We ran r²SCAN, against HSE06's band edges on potassium substituting for strontium (K_Sr) in Ruddlesden–Popper Sr3Ti2O7 (#139) and found that its donor level below the CBM is 2.81 eV, its acceptor charge transition level referenced to the VBM is 0.63 eV and its deepest defect level measured from the nearest band edge is 0.63 eV.